| Compound | Symmetry | Case | Theory | Remark | 0/-1 charge-state transition energy at the dislocation core, referenced to the bulk valence band edge [eV] | -1/-2 charge-state transition energy at the dislocation core, referenced to the bulk valence band edge [eV] | Bulk defect level (+1/0) above E_v [eV] | Bulk defect level (0/-1) above E_v [eV] | Bulk defect level (-1/-2) above E_v [eV] |
|---|---|---|---|---|---|---|---|---|---|
| SiC | F-43m | Mg substituting for Si at the Si-core Lomer edge dislocation, Burgers vector 1/2⟨110⟩, line along ⟨110⟩, glide plane (001), core structure: 5/7 ring, one defect per 12.3 Å of line | r²SCAN | not checked against measurements; the crystal between the cell's cores is strongly sheared | 0.61 | 1.22 | 0.21 | 0.53 | 1.00 |